Within HSEsol, Hf2TaSe3Te3 [P3m1, #156] is found to have a density of states within about 0.4 eV of the Fermi energy of 0.290 states/eV per atom.
Within DFT-r2SCAN, La2ZnCd2Ga2 [Cm] is found to have a formation enthalpy of -0.5 eV atom⁻¹.
The (110) surface plane of Ti3ZnAl [Cmcm, #63] (7.6 Å film) was studied in vdW-DF-cx (remark: doubtful: it includes the strain energy of another functional's geometry), where its surface energy per unit area equals 2.2 J/m².
When ScSe (Fm-3m) is measured, a = 5.398 Å (NaCl type, 298 K). rock-salt ScSe [Fm-3m] was studied in DFT-r2SCAN, where its lattice constant a equals 5.461 Å, its crystallographic density D_x equals 5.054 g/cm³, its mean nearest-neighbour (NN) spacing equals 2.731 Å and its shortest interatomic distance equals 2.731 Å.
The (110) surface plane of V2MoMn [F-43m, #216] (8.3 Å film) was studied in N12 (remark: doubtful: it includes the strain energy of another functional's geometry), where its surface energy per unit area equals 3.1 J/m².
The (100) surface of BeZn2SSe2 [Imm2] (7.6 Å film) was studied in DFT-HSE06, where its VBM depth below vacuum equals 6.4 eV.
Within DFT-PBEsol, the (11-20) surface plane of CaYSeS [R3m, #160] (9.9 Å film) is found to have a surface energy per unit area of 1.0 J/m².
P substituting for N in Hf6NO [R-3] (1 in 4) was studied in DFT-HSE06, where its density of states within about 0.4 eV of the Fermi energy equals 0.316 states/eV per atom.